r²SCAN+rVV10 predicts that the etch step (*N)SiF3 + MeOH(g) → *NH + SiF3(OCH3)(g) (MeOH breaking the last Si-N back bond; once the site has reacted with 2 HF; the site also has a dative bond) on β-Si<sub>3</sub>N<sub>4</sub>(0001) surface with 6.0 NH<sub>2</sub> groups and 6.0 NH groups per nm² (simulation box with 1.50 nm² in-plane area) (remark: the reference surface relaxed to a lower form) has a highest occupied level of the slab relative to the vacuum level before reaction of -4.98 eV, a position of the slab's lowest empty level prior to reaction, with the vacuum level set to zero of -0.92 eV, a vacuum-aligned highest occupied level of the product slab, free of gaseous products of -4.27 eV and a lowest unoccupied eigenvalue of the reacted slab, referenced to the vacuum level, with no gas-phase products present of -0.55 eV.